crystal, space group, theory, remark, result
Nb2LaN3, Immm, r²SCAN, "metallic, and in good metals electrons carry most of the heat", bulk over shear modulus 1.78; longitudinal sound speed 7.20 km/s; transverse sound speed 4.08 km/s; mean sound speed 4.54 km/s; Debye temperature 572 K; minimum lattice thermal conductivity 1.5 W/(m K)
GaKH2, Cmcm, HSE06, -, calculated band gap 1.8 eV
Ba2V3F12, P-1, r²SCAN+U, -, energy of formation -3.6 eV/atom
Ga4Ir2ZrSc, Amm2, r²SCAN, -, nearest neighbours (Ir–Ga) 2.53 Å; nearest neighbours (Zr–Ir) 2.78 Å; nearest neighbours (Sc–Ir) 2.81 Å